We ran DFT-r2SCAN on the (110) face of Ru2FePb intermetallic [Fm-3m] (11.0 Å film) (remark: doubtful) and found that its γ_surf is 1.59 J/m².

When neutral interstitial oxygen in MgGeN2 [P3m1] (under +2% of biaxial strain in the (0001) plane (on the ordered crystal's own axes), 36-atom cell, from the pure elements) is calculated with DFT-PBEsol, the energy of formation is -0.48 eV.

When the (110) face of TaRe2 intermetallic [I4/mmm] (6.7 Å film) is calculated with DFT-PBEsol, the WF is 4.72 eV.

When the (110) face of potassium gallium phosphide (K3GaP2) [C2/c] (21.8 Å film) is calculated with optB88-vdW, the electron affinity (EA) is 2.60 eV.